Simulation summary

According to HSE06, a Hᵢ-V(Y) pair in cubic Y₂O₃ in Ia3̄, No. 206 (charge -1, spin 1/2, on the Y site with 6 O at a mean 2.28 Å, about C1 symmetry, nucleus: Y with 6 O at 2.19 to 2.31 Å, 2.29 Å from the atom with the most spin) (remark: this charge is never the stable one; the isotropic part lacks core polarization) has an A_iso(⁸⁹Y) of 7.62 MHz and a ⁸⁹Y dipolar hyperfine coupling constant T (A∥ = A_iso + 2T) of 0.18 MHz.

According to HSE06, an Y(Zr)-N(O) pair in monoclinic ZrO₂ (charge -1, spin 1/2, on the O site with 4 Zr at a mean 2.21 Å, about C1 symmetry, nucleus: Y with 6 O at 2.15 to 2.34 Å and 1 N at 2.46 Å, part of the defect, 2.46 Å from the atom with the most spin) (remark: this charge is never the stable one; the isotropic part lacks core polarization) has an A_iso(⁸⁹Y) of -15.6 MHz and a ⁸⁹Y dipolar hyperfine coupling constant T (A∥ = A_iso + 2T) of -5.56 MHz.

According to DD-PBE0 on HSE06 geometries, an Y(Zr)-N(O) pair in ZrHfO₄ in Pc, No. 7 (polar orthorhombic phase, Hf and Zr in alternate (001) planes, charge +3, spin 1/2, on the O site with 1 Hf and 2 Zr at a mean 2.11 Å, about C1 symmetry, nucleus: Y with 7 O at 2.09 to 2.77 Å and 1 N at 2.35 Å, part of the defect, 2.35 Å from the atom with the most spin) (remark: the isotropic part lacks core polarization) has an A_iso(⁸⁹Y) of -3.63 MHz and a ⁸⁹Y dipolar hyperfine coupling constant T (A∥ = A_iso + 2T) of -2.99 MHz.

According to HSE06, Cl on O's site next to Y on Al's site in α-Al2O3 in R-3c (charge +2, spin 1/2, about C1 symmetry, nucleus: Y with 9 O at 2.07 to 3.01 Å and 1 Cl at 2.55 Å, part of the defect, 4.1 Å from the atom with the most spin) (remark: the isotropic part lacks core polarization) has an A_iso(⁸⁹Y) of -9.14 MHz and a ⁸⁹Y dipolar hyperfine coupling constant T (A∥ = A_iso + 2T) of -2.94 MHz.